[r2SCAN+rVV10] 3R-MoS2 (space group R3m), +1.5% shear strain between [1-100] and [0001] (remark: doubtful): me* = 0.63 m₀; vs experiment: MoS2 (P63/mmc): electron mass 0.85 m_e (approximate, electron-doped surface layer, density of order 1e13 cm-2, ARPES)
[r²SCAN] VFe₅Cu₂ (space group I4/mmm, tetragonal) (remark: doubtful): DOS near EF (about ±0.2 eV) = 0.552 states/eV per atom, spin polarization P close to the Fermi level = -43.84 %, largest atomic spin magnetic moment = 2.683 Bohr magnetons
[MACE-MPA-0 (machine-learned potential)] Pd₃AgSn₂Sb₆ (space group R3̄, rhombohedral): compression modulus = 66 GPa
[PBEsol] V₇Mn (space group I4/mmm, tetragonal): lowest optical phonon frequency at Γ (imaginary shown as negative) = 154.5 cm⁻¹
[PBEsol] MoSiGe (space group P3₂12, trigonal), +0.75% (112̄0) biaxial strain: ΔE vs. the undeformed cell = 2.131 meV per atom, mean biaxial stress (tension positive) = 3.327 GPa
[MACE-MPA-0 (machine-learned potential)] CoPd₃Sn₄ (space group P3̄m1, trigonal): compression modulus = 97 GPa
[M05] Rb₂PbCd₂Se₄ (space group C2/m, monoclinic), P = 6 GPa: E_onset (α = 10 μm⁻¹) = 4.005 eV, optical reflectance for 589 nm light = 18.53 %, n(589 nm) = 2.512, imaginary part of the refractive index at 589 nm = 0.000, n(193 nm) = 2.375, imaginary part of the refractive index at 193 nm = 1.926
[r2SCAN+rVV10] AlGeSb (space group P-3m1) (remark: doubtful: it includes the strain energy of another functional's geometry): E_form = 0.00 eV per atom